BN in P-6m2 (+2% biaxial strain in the (0001) plane, other dimensions held) was studied in r2SCAN+rVV10, where its lowest q = 0 optical phonon frequency ν$_{opt}$ (minus sign if imaginary) equals 57.93 1/cm.
Within DFT (PBE), InAl2P2As in P3m1 (+2.25% shear strain between [1-100] and [11-20]) (remark: doubtful) is found to have a static dielectric constant of 12.
Within DFT (PBEsol), tetragonal MgTa$_2$O$_6$ in #136 (at p = 4 GPa) is found to have a volume change of -2.006 %.
Within r2SCAN+rVV10, rhombohedral PbAs$_2$Se$_2$Te$_2$ in #166 is found to have a second-order elastic constant C$_{33}$ of 40.28 GPa, a second-order elastic constant C$_{44}$ of 21.57 GPa and a ν$_{VRH}$ of 0.236.
Within PBE+U, monoclinic RbNi$_2$F$_6$ in #15 is found to have a cell parameter a of 10.30 Å, a lattice constant b of 10.20 Å, a lattice constant c of 7.206 Å and an angle between the a and c axes of the conventional cell of 134.3 °.
Within B3LYP, HfZrO4 in P-4m2 (-1.5% uniaxial strain along [001], other dimensions held) is found to have a calculated energy gap of 6.1 eV.
hexagonal W$_3$MoS$_8$ in #187 (-1.5% equibiaxial strain in (0001)) was studied in PBE+D3(BJ), where its lowest q = 0 optical phonon frequency ν$_{opt}$ (minus sign if imaginary) equals 21.21 1/cm and its average high-frequency dielectric constant equals 11.82.
Within DFT (PBE), rhombohedral Mg$_2$HfSiO$_6$ in #146 (in the Mg$_2$TiSiO$_6$ lattice) is found to have a ⟨d$_{NN}$⟩ of 1.867 Å and an avg. NN distance at the Hf site (6 neighbors) of 2.080 Å.
Within PET-OMat-S (machine-learned potential), tetragonal Sc$_2$YN$_3$ in #139 is found to have a mean atomic volume of 13 Å³/atom.
monoclinic Ca$_3$Mn$_2$CrO$_8$ in #4 was studied in DFT (r2SCAN), where its maximum site-projected spin moment equals 3.700 μB.
monoclinic NbWSi$_4$ in #12 was studied in DFT (PBE), where its formation enthalpy equals -0.4 eV per atom.
Within DFT (PBE), monoclinic Cd$_2$MnZnTe$_4$ in #8 (uniaxially strained by +1% along [100]) is found to have a maximum site-projected spin moment of 4.786 μB, a strain energy E$_s$ of 0.515 meV/atom and a uniaxial stress (tension positive) of 0.486 GPa.
ω-Nb in P6/mmm was studied in DFT (PBE), where its second-order elastic constant C$_{44}$ equals -1.75 GPa.
orthorhombic V$_3$RuCo$_2$Si$_3$ in #44 (+1.2% equibiaxial strain in (001)) was studied in DFT (PBEsol), where its DOS within ~0.2 eV of E$_F$ equals 0.542 states/eV per atom, its strain energy E$_s$ equals 3.405 meV/atom and its average in-plane stress (tensile positive) equals 3.342 GPa.
cubic Ni in #229 was studied in revPBE, where its magnetization M equals 0.6 μB per atom. When Ni (bcc, Im-3m) is measured, the saturation moment per atom is 0.52 μB (film, grown on GaAs(100), thickness up to 3.5 nm).
α-Si$_3$N$_4$ (+1% equibiaxial strain in (11$\bar{2}$0)) was studied in DFT (PBEsol), where its CBM effective mass equals 0.70 m_e. In the lab, Si3N4 (amorphous) shows an electron mass of 0.5 m_e (film, approximate value).